First-principles data

Crystal, Space group, Case, Theory, Remark, Result
hexagonal La2O3, P-3m1, "Zr on La's site, charge 0, spin 1/2, about Cs symmetry, nucleus: Zr with 5 O at 2.06 to 2.17 Å, part of the defect and with the most spin", DD-PBE0 on HSE06 geometries, this charge is never the stable one, local spin population from Voronoi analysis 0.313 electrons
Ge, -, "substitutional Y dopant (Y_Ge), at the measured lattice, charge 0, spin 1/2, about C3v symmetry, nucleus: Ge with 3 Ge at 2.41 to 2.61 Å and 1 Y at 2.69 Å, 3.51 Å from the atom with the most spin, mean of 3 alike", HSE, this charge is never the stable one; probably depends on the cell's size; sensitive to the k-mesh, local spin population from Voronoi analysis 0.059 electrons; PAW-sphere s spin population of the atom 0.006 electrons; p-projected spin magnetization within the atom's PAW sphere 0.028 electrons; N_d↑ − N_d↓ in the atom's PAW sphere 0.001 electrons
monoclinic ZrO2, "P21/c, No. 14", "Nb-C pair (Nb_Zr–C_O), charge -2, spin 1/2, on the O site with 4 Zr at a mean 2.21 Å, about C1 symmetry, nucleus: Nb with 1 C at 2.02 Å and 6 O at 2.10 to 2.33 Å, part of the defect and with the most spin", DD-PBE0 on HSE06 geometries, -, local spin population from Voronoi analysis 0.713 electrons
c-BN, -, "vacancy-Mg pair (Va_N–Mg_B), charge +1, spin 1/2, about C3v symmetry, nucleus: B with 4 N at 1.55 to 1.57 Å, 2.58 Å from the atom with the most spin, mean of 3 alike", r²SCAN on HSE06 geometries, -, local spin population from Voronoi analysis 0.003 electrons